Calculated properties

pyrochlore bismuth tin oxide
functional: PET-MAD-S 1.6+D3(BJ) (machine-learned potential)
V/N: 13.5 Å3/atom

Pt2NpGe2 in I4/mmm, No. 139
functional: HSE06
remark: not the ground state; doubtful: it relaxed to a cell whose proportions differ from the given one's by over 8%
DOS within ~0.2 eV of EF: 0.482 states/eV per atom
spin polarisation in the vicinity of the Fermi level: -7.16 %
maximum spin magnetic moment on a single atom: 3.933 μ_B

Zn2HgBeS3Se in Cm, No. 8
functional: HSE06
computed band gap: 2.15 eV

PbZn2Se4 in I-42m, No. 121
functional: r2SCAN
B0: 35 GPa

ZnPt2Sc in Fm-3m, No. 225
functional: PET-MAD-S 1.6 (machine-learned potential)
remark: doubtful: the cell is unstable against strain in DFT
single-crystal elastic constant C11: 80.29 GPa
single-crystal elastic constant C12: 170.3 GPa
single-crystal elastic constant C44: 52.75 GPa

C15 ZrCo2 in Fd-3m, +1% biaxial strain in the (001) plane
functional: r2SCAN
lowest zone-center optical phonon frequency (negative if imaginary): 111.2 1/cm

AlCoLa2O6 in R-3, No. 148
functional: PBEsol+SOC
electron band mass: 1.41 mₑ

Hg3ZnSTe3 in R3m, +5.4% shear strain between [11-20] and [0001]
functional: evGW@r2SCAN
remark: doubtful: the cell may not be fully relaxed
computed band gap: 0.42 eV